When orthorhombic IrSiP (Pmn21) (+1.5% biaxial strain in the (010) plane, other dimensions held) is calculated with GGA-PBEsol, the strain energy is 9.014 meV atom⁻¹ and the direction-averaged in-plane stress σip (positive for tension) is 6.277 GPa.
When Bi2GeO5 (Cmc21) (-3.6% uniaxial strain along [010]) is calculated with r²SCAN, the strain energy is 6.617 meV atom⁻¹ and the uniaxial tensile stress (negative in compression) is -3.823 GPa.
When CsSn2Br5 (I4/mcm) (+1.5% uniaxial strain along [110]) is calculated with r²SCAN, the strain energy is 0.513 meV atom⁻¹ and the uniaxial tensile stress (negative in compression) is 0.327 GPa.
When orthorhombic ordered In0.4Ga0.6As (Imm2) (+2% biaxial strain in the (001) plane) is calculated with MACE-MPA-0 (machine-learned potential), the strain energy is 3.704 meV atom⁻¹ and the direction-averaged in-plane stress σip (positive for tension) is 1.132 GPa.
We ran PET-MAD-S 1.6 (machine-learned potential) on rhombohedral GaAl3BP5 (R3m) (+1% biaxial strain in the (10-10) plane, other dimensions held) and found that its strain energy is 2.740 meV atom⁻¹ and its direction-averaged in-plane stress σip (positive for tension) is 2.226 GPa.
When tetragonal ordered Cs0.5Rb0.5H (P4/mmm) (+2.4% biaxial strain in the (110) plane) is calculated with PBEsol+D3(BJ), the strain energy is 3.112 meV atom⁻¹ and the direction-averaged in-plane stress σip (positive for tension) is 0.863 GPa.
We ran SevenNet-l3i5 (machine-learned potential) on monoclinic NiPtTe10 (C2/m) (-2% biaxial strain in the (001) plane) and found that its strain energy is 3.322 meV atom⁻¹ and its direction-averaged in-plane stress σip (positive for tension) is -0.917 GPa.
We ran PET-MAD-S 1.6 (machine-learned potential) on orthorhombic WTeO6 (Cmmm) (+1.6% biaxial strain in the (100) plane, other dimensions held) and found that its strain energy is 10.81 meV atom⁻¹ and its direction-averaged in-plane stress σip (positive for tension) is 7.166 GPa.
We ran PET-OMat-S (machine-learned potential) on stannite Cu2CdSiTe4 (+1.2% biaxial strain in the (110) plane) and found that its strain energy is 2.169 meV atom⁻¹ and its direction-averaged in-plane stress σip (positive for tension) is 0.998 GPa.
When trigonal HgInTeI (P3m1) (-0.8% biaxial strain in the (0001) plane) is calculated with optB88-vdW, the strain energy is 0.527 meV atom⁻¹ and the direction-averaged in-plane stress σip (positive for tension) is -0.335 GPa.
When zinc-blende mercury(II) sulfide (+0.75% biaxial strain in the (001) plane) is calculated with Stillinger-Weber (force field), the strain energy is 0.701 meV atom⁻¹ and the direction-averaged in-plane stress σip (positive for tension) is 0.593 GPa.
We ran r²SCAN on Ba5SnS6 (C2/m) (+3% biaxial strain in the (100) plane) and found that its strain energy is 11.60 meV atom⁻¹ and its direction-averaged in-plane stress σip (positive for tension) is 1.971 GPa.